Compound  Space group  System  Functional  Result
CoNi3Ge2  P4mm  -  PBEsol+DMFT  largest lasting moment of a d shell in the paramagnet 0.311 μB; largest instantaneous moment of a d shell 1.419 μB; mass enhancement of the quasiparticles 1.472
Fe3N2  R-3c  -  PBEsol+DMFT  largest lasting moment of a d shell in the paramagnet 0.612 μB; largest instantaneous moment of a d shell 1.940 μB; mass enhancement of the quasiparticles 1.833
Ta3NbO5  Cm  on the lattice of Ta3NbN5  PBEsol+DMFT  largest lasting moment of a d shell in the paramagnet 0.075 μB; largest instantaneous moment of a d shell 1.536 μB; mass enhancement of the quasiparticles 1.022
VCr₂TiC₂  No. 194  with the lattice vectors of TiCr₂AlC₂  PBEsol+DMFT  largest lasting moment of a d shell in the paramagnet 0.541 μB; largest instantaneous moment of a d shell 2.036 μB; mass enhancement of the quasiparticles 1.398
Fe₂CuInS₄  No. 121  biaxially strained by -0.75% in the (001) plane  PBEsol+DMFT  largest lasting moment of a d shell in the paramagnet 2.869 μB; largest instantaneous moment of a d shell 3.018 μB
FeBaN₃  No. 26  -  PBEsol+DMFT  largest lasting moment of a d shell in the paramagnet 0.406 μB; largest instantaneous moment of a d shell 1.783 μB; mass enhancement of the quasiparticles 1.556
Ni₄Pt₂Mn  No. 12  -  PBEsol+DMFT  largest lasting moment of a d shell in the paramagnet 3.653 μB; largest instantaneous moment of a d shell 3.799 μB
MnNaCs₂H₆  No. 164  biaxially strained by +3% in the (0001) plane  PBEsol+DMFT  largest lasting moment of a d shell in the paramagnet 2.249 μB; largest instantaneous moment of a d shell 2.527 μB
BaMn2F6  P-31m  on the lattice of PbMn2F6  PBEsol+DMFT  largest lasting moment of a d shell in the paramagnet 4.918 μB; largest instantaneous moment of a d shell 4.926 μB
Pt₂MnZr  No. 123  -  PBEsol+DMFT  largest lasting moment of a d shell in the paramagnet 2.997 μB; largest instantaneous moment of a d shell 3.289 μB
NiPtCoFe  No. 47  -  PBEsol+DMFT  largest lasting moment of a d shell in the paramagnet 2.513 μB; largest instantaneous moment of a d shell 2.758 μB
MoZrTi₂S₈  No. 10  uniaxially strained by -2.25% along [100]  PBEsol+DMFT  largest lasting moment of a d shell in the paramagnet 0.657 μB; largest instantaneous moment of a d shell 1.914 μB; mass enhancement of the quasiparticles 1.417